Calculated properties

gas-phase reaction Si(CH3)3(OCH3) + HOSiH2OSiH2OH → Si(CH3)3(OSiH2OSiH2OH) + CH3OH, second reactant: a molecular model of a pair of neighbouring silanols; surface modeled: silica / r2SCAN-D4//ωB97X-D3(BJ) (remark: not checked against measurements) / reaction enthalpy ΔHr (298 K): -21.2 kJ mol⁻¹
GaN, complex of Cd incorporated on the Ga sublattice and a N monovacancy, net spin 1 μB at charge +1 and 0 μB at charge 0 / r2SCAN + one-dimensional multiphonon theory with HSE06 coupling (remark: one charge is never the lowest (negative U); such values missed their lab check badly, and real capture can be far faster) / hole capture cross section by direct multiphonon emission at room temperature for the defect in charge state 0: 2.7e-18 cm²
CaIn4Pd [Cmcm], r2SCAN structure, axes a < c < b / PBEsol + Boltzmann transport with a constant mean free path (remark: the same calculation in r2SCAN missed its lab check) / low-field Hall coefficient R0 for H ∥ a at T = 295 K: 1.55 ×10⁻¹⁰ m³/C / 295 K ordinary Hall coeff. (low field, B along b, − for electrons, + for holes): 0.675 ×10⁻¹⁰ m³/C / ordinary part of the weak-field Hall coefficient at 295 K for H//c (RH < 0 if electron-like): 3.02 ×10⁻¹⁰ m³/C / direction-averaged initial slope dρ_H/dB of the ordinary Hall resistivity at 295 K (negative if electron-like): 1.75 ×10⁻¹⁰ m³/C
hydroxylated rutile SnO2(110), with 4.7 terminal OH and 4.7 bridging OH per nm², after adsorbing 6.2 HF per nm², reaction HF(g) → HF(surface, split or whole), 1.29 nm² cell / rev-vdW-DF2//r2SCAN+rVV10 (remark: not checked against measurements; sensitive to the slab's thickness) / average reaction energy from zero to this coverage: -0.90 eV / average reaction energy from 4.7 per nm² to this coverage: -0.69 eV
a-TiO2 (4.1 OH/nm²), MoCl5 adsorbed on a full inhibitor layer of 3-hexyne (bound by hexyne + H* → C6H11*; 2.7 per nm²), 1.46 nm² cell, gas at 10 Pa / transition-state theory on optB88-vdW//r2SCAN+rVV10 (remark: not checked against measurements; one patch of a glass that a learned potential made; with estimated vibrations) / log10 of the equilibrium fractional coverage by the intact molecule at 400 °C, ignoring reactions: -7.6
gaseous PhPO3H2, name: phenylphosphonic acid / r2SCAN-D4//ωB97X-D3(BJ) (remark: not checked against measurements; the ion is at best metastable) / electron affinity (adiabatic): 0.08 eV / anion VDE: 0.41 eV
F atom transfer from adsorbed AlF2 to the Al-terminated Al3Ta(110) surface, leaving AlF* / RPBE//rev-vdW-DF2 (remark: this method puts whole depositions too far uphill) / reaction energy E_rxn, non-interacting separate adsorbates: 0.56 eV
non-crystalline In–Ga–Zn oxide with [In]:[Ga]:[Zn] = 2:2:1, O atom (bonded to 1 In, 1 Ga and 1 Zn at 1.86 to 2.09 Å), defect-free, quenched sample 6 / LAK on r2SCAN geometries (remark: such values missed their lab check; a learned potential made the glass) / C_Q(¹⁷O): 2.59 MHz
amorphous InGaZnO4 (cooled at 3 K/ps), Zn atom (bonded to 4 O; 3.68 Å from the defect) at an O vacancy (charge +2; the missing O was bonded to 2 In, 1 Ga and 1 Zn; nearest metals Zn at 2.0 Å, In at 2.4 Å, Ga at 2.6 Å, In at 2.8 Å and Zn at 3.2 Å) / HSE06 on r2SCAN geometries (remark: such values missed their lab check; a learned potential made the glass) / ⁶⁷Zn quadrupolar coupling constant C_Q: -21.5 MHz
monoclinic HfO2 [P21/c], Mo interstitial defect, charge -3, spin 1/2, about C1 symmetry, nucleus: O with 4 Hf at 2.11 to 2.25 Å, 3.63 Å from the atom with the most spin / r2SCAN on HSE06 geometries (remark: this charge is never the stable one; in a test radical the isotropic part was over 25% off the all-electron value) / ¹⁷O Fermi contact term: -11.0 MHz / electron–nuclear dipolar coupling constant T for ¹⁷O (A∥ = A_iso + 2T): -2.59 MHz
W_6/F-TiN(111) (full F layer on the next N sites) / r2SCAN+rVV10 (remark: an idealized termination; this method missed its lab check; reactions weren't searched for, so a lower one may exist) / energy of the configuration with broken surface bonds relative to the lowest-energy intact one: -6.31 eV
hexagonal La2O3, La monovacancy, net spin 0 μB at charge -1 and 1 μB at charge -2, in a metastable form at charge -2 / HSE06 + one-dimensional multiphonon theory (remark: a lower electronic state was found; one charge is never the lowest (negative U); the carrier changes its orbital on the way; one vibration describes it poorly; the host also self-traps holes; other routes probably dominate; near or past the s-wave limit, so it only shows fast capture; such values missed their lab check badly, and real capture can be far faster) / hole capture cross section by direct multiphonon emission at room temperature for the defect in charge state -2: 3.5e-15 cm² / hole capture cross section by direct multiphonon emission at 150 K for the defect in charge state -2: 2e-15 cm² / hole capture cross section by direct multiphonon emission at 450 K for the defect in charge state -2: 4.4e-15 cm² / hole capture coefficient Cp at room temperature by direct multiphonon capture, initial charge state -2: 2.7e-08 cm³/s / local Arrhenius activation energy of the cross-section for capturing a hole at charge -2, near 300 K: 0.02 eV